* CoPdNi4 in P3m1: r2SCAN meta-GGA density of states within about 0.2 eV of the Fermi energy 1.143 states/eV per atom, DOS spin polarization near EF -73.78 %, maximum local spin moment 1.944 μB
* Ba2Mn3As2O2 (100) in I4/mmm, 3.9 Å film: r2SCAN+SOC (remark: not the ground state) density of states within about 0.2 eV of the Fermi energy 0.333 states/eV per atom, maximum local spin moment 4.347 μB, maximum magnitude of the site-projected orbital moment 0.017 μB
* LaCuNiGe2 (100) in I-4m2, 8.3 Å film: WC (remark: doubtful) density of states within about 0.2 eV of the Fermi energy 0.718 states/eV per atom
* Ca2Au2Zn in P4/mbm: PBEsol+D3 density of states within about 0.2 eV of the Fermi energy 0.530 states/eV per atom